First-principles data

r2SCAN meta-GGA run on ZnScInO4 [R3m] (remark: doubtful) finished: directionally averaged hole effective mass (harmonic mean) = 1.933 m₀
MS-PBEl run on Ge2H8N2 [P21/c] (remark: doubtful) finished: directionally averaged hole effective mass (harmonic mean) = 3.162 m₀